YRh4Ga2Al [R-3m], neutral Rh vacancy (11-fold site), 32-atom cell by BEEF-vdW → DOS within ~0.4 eV of EF 0.338 states/eV per atom
Cs2MgBrCl3 [Immm] by MACE-MPA-0+D3(BJ) (machine-learned potential) → bulk modulus 21 GPa
Fe13 Si3 [Pm-3m], Cr-for-Fe substitution (Cr_Fe) (site 3 of 4), 1 in 26 by r²SCAN → DOS within ~0.4 eV of EF 0.754 states/eV per atom, spin polarization near the Fermi level -34.69 %, total spin magnetic moment of the cell 59.33 μ_B, largest local spin magnetic moment μ_spin 2.776 μ_B
Mg1 O5 Ti1 Zr1 [Cmc21], Sc-for-Ti substitution (Sc_Ti), 1 in 6 by WC → total spin magnetic moment of the cell 1 μ_B, largest local spin magnetic moment μ_spin 0.408 μ_B